First-principles data

Crystal	Symmetry	System	Theory	Remark	Isotropic ¹¹⁵In hyperfine coupling a [MHz]	Axial ¹¹⁵In hyperfine coupling b (A∥ = a + 2b) [MHz]
bixbyite In2O3	Ia-3, cubic	zirconium-on-indium substitution complexed with a zinc-on-indium substitution (ZrIn–ZnIn), charge +1, spin 1/2, on the In site with 6 O at a mean 2.19 Å and the In site with 6 O at a mean 2.19 Å, about C1 symmetry, nucleus: In with 6 O at 2.12 to 2.26 Å, 2.26 Å from the atom with the most spin	HSE06	the isotropic part lacks core polarization	-61.0	-2.33